Task: estimate the MACE-MPA-0+D3(BJ) (machine-learned potential) result for Y3NbO7 [Cmcm].
Answer: lowest ω_opt(Γ) (< 0 if imaginary) -92.58 cm⁻¹

Q: What does PBEsol give for CoRuAl2 [P4/mmm, no. 123] (+3% uniaxial strain along [001])?
A: The lowest ω_opt(Γ) (< 0 if imaginary) is 178.5 cm⁻¹.